HSE06 hybrid DFT predicts that Sr2LuBiO6 (P21/c) has a lattice parameter a of 5.846 Å, a unit cell dimension b of 5.944 Å, a lattice constant c of 10.16 Å, a theoretical density of 7.529 g/cm^3, an average nearest-neighbor distance ⟨dNN⟩ of 2.184 Å and a ∠(a, c) of the conventional cell of 125.0 deg.

HSE06 hybrid DFT gives orthorhombic Sr2Zn3 (110) (No. 64) (7.4 Å thin film) a density of states within about 0.2 eV of the Fermi energy of 0.445 states/eV per atom.